- amorphous Si3N4 with 4.3 NH2 and 4.3 NH per nm², with adsorbed HfCl4, undissociated, 0.86 molecules/nm²: rev-vdW-DF2//r²SCAN+rVV10 (remark: not checked against measurements; one small patch, and a learned potential made the glass; the surface is metastable, as it has a lower form) adsorption energy (negative if bound) -1.84 eV
- bare Ru(0001), band of the Ru-Mo stretch of Mo bonded to five F and three Ru (mixed with the skeletal bend at Mo bonded to five F and three Ru; motion of the slab's own bonds; one mode per cell) at the reacting site after the step MoF6 → MoF5* + F*, 1.0 nm² cell: DFT-PBEsol (remark: not checked against measurements; the product may have lower forms) infrared intensity (per cell, field normal to the surface) 2.0 km/mol